| Crystal | Space group | Case | Theory | Remark | Electron effective mass [electron masses] |
|---|---|---|---|---|---|
| ordered In0.75Ga0.25Se0.75S0.25 | Pm | freestanding sheet, number of layers: 1 | DFT (LDA) | - | 0.18 |
| PtS2Se2Sn | P2/m | freestanding sheet, layer count 2 | PBE+D3(BJ) | - | 1.25 |
| SnGeSSe | Pmc21 | sheet, 3 layers | DFT (LDA) | - | 0.47 |
| Al2GaLi3O6 | C2/m | - | DFT (LDA) | - | 0.54 |
| Ga3Li2NaS3Se3 | P31m | - | DFT-PBE | - | 0.42 |
| MgZnSc2Al2O8 | Imm2 | - | DFT-PBEsol | - | 0.41 |
| poitevinite (CuH2O5S) | - | freestanding sheet, layer count 2 | PBE+D3(BJ) | doubtful | 2.98 |
| AgAu3Cs4O4 | Fmm2 | - | DFT-PBE | - | 0.32 |